Simulation summary

gas-phase reaction SiCl3(OMe) → SiHCl3 + HCHO / r2SCAN-D4//PBE0-D3(BJ) (remark: not checked against measurements) / reaction enthalpy at 298 K 204.6 kJ/mol
formation of the CHF2⁺/CF3CHF⁻ ion pair in electron collisions with free CF3CHFCHF2 molecules, parent molecule: 1,1,1,2,3,3-hexafluoropropane / r2SCAN-D4//ωB97X-D3(BJ) (remark: not checked against measurements) / thermochemical threshold energy at 0 K 11.06 eV
amorphous InGaZnO4 with a low mass density of 5.53 g cm⁻³, O atom (bonded to 1 In, 1 Ga and 1 Zn; 3.44 Å from the defect) at an O vacancy holding one H (charge +1; as H on metal; the missing O was bonded to 1 Ga and 2 Zn; nearest metals Ga at 1.7 Å, Zn at 1.8 Å, Zn at 2.4 Å, Zn at 3.3 Å and Zn at 3.4 Å) / r²SCAN (remark: such values missed their lab check; a learned potential made the glass) / quadrupole coupling C_Q of ¹⁷O 5.69 MHz / field-gradient asymmetry η 0.22
Gd-doped wurtzite GaN with Gd on 16.7% of cation sites, (0001) film, 0% epitaxial strain, one Ga40Gd8N48 SQS supercell, single-domain state / r2SCAN+rVV10 / clamped-ion piezoelectric constant e33 -0.89 C/m² / internal-strain part of the piezoelectric constant e33 2.10 C/m² / clamped-ion elastic constant C33 388 GPa
dissociation of adsorbed RuCl4 into adsorbed RuCl3 and adsorbed Cl on the Ru/Si-terminated (110) surface of CsCl-type RuSi / r2SCAN+rVV10//rev-vdW-DF2 (remark: this method puts whole depositions too far uphill; may be bound too weakly, as this method favours another spin) / reaction energy (each species adsorbed separately) 0.07 eV
gaseous GaMe(OH)2, name: dihydroxo(methyl)gallium / PBE0-D3(BJ)//ωB97X-D3(BJ) (remark: not checked against measurements) / vertical ionization energy 10.65 eV / adiabatic ionization energy 9.91 eV / adiabatic electron affinity 0.19 eV / anion vertical detachment energy 1.20 eV
a-InGaZnO (In:Ga:Zn = 1:2:1), O atom (bonded to 1 In and 3 Zn; 3.36 Å from the defect) at an O vacancy (charge +2; the missing O was bonded to 1 In, 1 Ga and 1 Zn; nearest metals Zn at 2.1 Å, Ga at 2.7 Å, In at 2.9 Å, Zn at 3.4 Å and Ga at 3.5 Å) / r²SCAN (remark: such values missed their lab check; a learned potential made the glass; includes a lasting rearrangement of the glass) / quadrupole coupling C_Q of ¹⁷O -1.56 MHz / field-gradient asymmetry η 0.63
monoclinic O2Zr in P2_1/c, no. 14, Sn-on-Zr substitution, charge +1, spin 1/2, about C1 symmetry, nucleus: O with 2 Zr at 2.07 to 2.10 Å and 1 Sn at 2.11 Å, 2.71 Å from the atom with the most spin / HSE / isotropic ¹⁷O hyperfine coupling a -4.57 MHz / axial ¹⁷O hyperfine coupling b (A∥ = a + 2b) -6.89 MHz / quadrupole coupling eQVzz/h of ¹⁷O -1.69 MHz / field-gradient asymmetry η 0.52 / net spin on the atom (in its Voronoi cell) 0.037 electrons / net s spin on the atom (in its PAW sphere) 0.001 electrons
amorphous Ga-Zn oxide (Ga:Zn = 2:1), Ga atom (bonded to 4 O; 3.65 Å from the defect) at an O vacancy holding one H (charge +1; as H on metal; the missing O was bonded to 2 Ga and 2 Zn; nearest metals Ga at 1.8 Å, Zn at 2.1 Å, Ga at 2.4 Å, Zn at 2.6 Å and Ga at 3.4 Å) / r²SCAN (remark: not checked against measurements; a learned potential made the glass; without the cell's charged background, about 0.2 eV higher per unit of positive charge; with the core hole its sign may differ) / initial-state Ga 1s binding-energy shift (relative to its element's mean in the defect-free film) 0.16 eV / initial-state Ga 1s binding-energy shift (relative to the same atom without the defect) 0.03 eV
amorphous SiO2 with 4.1 OH per nm², tetrakis(dimethylamido)hafnium adsorbed on a full inhibitor layer of butanoic acid (bound by nPrCOOH + OH* → C4H7O2* + H2O; 3.4 per nm²), less one molecule per cell,, 1.45 nm² cell, gas at 10 Pa / transition-state theory on rev-vdW-DF2//r2SCAN+rVV10 (remark: not checked against measurements; one patch of a glass that a learned potential made; the slab has a lower form; with estimated vibrations) / log10 of the equilibrium fractional coverage by the intact molecule, ignoring reactions (250 °C) -11.4
lanthanum-doped tetragonal ZrO2 (space group P42/nmc) with La on 6.25% of its cation sites and compensating vacancies on 1.56% of its O sites, Zr30La2O63 SQS supercell, one configuration, matched to the polar phase's (111) plane at +1% biaxial strain, own lowest-energy orientation / r²SCAN (remark: not checked against measurements; the tetragonal cell is distorted, and is tetragonal only on average) / shortest edge of the pseudocubic cell 5.147 Å / middle edge of the pseudocubic cell 5.160 Å / longest edge of the pseudocubic cell 5.278 Å
rutile TiO2 with 2 Ga_Ti and 2 Li_i per 8-f.u. cell, minimum-energy configuration among those examined, symmetry C2, at zero applied stress / r2SCAN+rVV10 (remark: not checked against measurements; functionals give different forms of the rutile cell) / effective coordination number of Ga 4.9 / largest displacement of Ga from its ideal site 0.38 Å / largest displacement of O from its ideal site 0.24 Å / mean bond length of Li 1.985 Å / shortest bond of Li 1.879 Å / effective coordination number of Li 4.7